Within rVV10, WVS2Se2 [P-6m2] is found to have a min. optical phonon freq. at Γ (imag. as negative) of 27.87 cm^-1.
MgCd4S3Se2 [C2/m] was studied in PET-OMat-S (machine-learned potential), where its min. optical phonon freq. at Γ (imag. as negative) equals 53.43 cm^-1.
Within MACE-MPA-0 (machine-learned potential), Sr$_{2}$Pb$_{3}$O$_{8}$ [#12] is found to have a min. optical phonon freq. at Γ (imag. as negative) of 67.90 cm^-1.
Within PET-OMat-S (machine-learned potential), V$_{5}$Co [#65] is found to have a min. optical phonon freq. at Γ (imag. as negative) of 144.9 cm^-1.
CoNiAgCu [#25] was studied in r²SCAN, where its min. optical phonon freq. at Γ (imag. as negative) equals 95.15 cm^-1.
Within MACE-MPA-0 (machine-learned potential), Pd$_{5}$P [#12] is found to have a min. optical phonon freq. at Γ (imag. as negative) of 62.36 cm^-1.
Within SevenNet-0 (machine-learned potential), SrMnTeO6 [P312] is found to have a min. optical phonon freq. at Γ (imag. as negative) of 111.3 cm^-1.
Within rVV10, CH$_{8}$N$_{4}$O$_{4}$Te [#2] is found to have a min. optical phonon freq. at Γ (imag. as negative) of 41.70 cm^-1.